According to GGA-PBEsol, Mg1 Mo2 O8 Zn1 (space group P2, #3) has an average electron effective mass of 1.41 m₀.
According to HSE, Ba3CaHf2S8 (space group P-3m1) has a calculated E<sub>g</sub>^dir of 3.204 eV and a hole effective mass (harmonic mean over directions) of 0.887 m₀.
According to HSE, CaHgGa6 (space group P4/mmm) (at 5 GPa) has a calculated bandgap energy of 0.0 eV.
At the HSE level, O5 Ti1 W1 (space group C2/c, #15) shows a calculated bandgap energy of 3.4 eV.
At the HSE level, Ti2Ag2ZnF14 (space group C2/m) shows a calculated bandgap energy of 0.9 eV.
According to r²SCAN, Ca1 S4 V2 (space group Pnma, #62) (remark: doubtful: the average over energy may be far from the value at the Fermi level itself, and can even change the other way) has an electronic DOS in a window of about ±0.4 eV centered on the Fermi energy of 0.470 states/eV per atom.
At the GGA-PBEsol level, InB3NP3 (space group Pm) (at 6 GPa) shows an electronic DOS in a window of about ±0.2 eV centered on the Fermi energy of 0.196 states/eV per atom.
At the HSE level, Cl9 Cs4 I3 Pb4 (space group Pm, #6) ((100) in-plane biaxial strain of +3%) shows a calculated bandgap energy of 3.4 eV.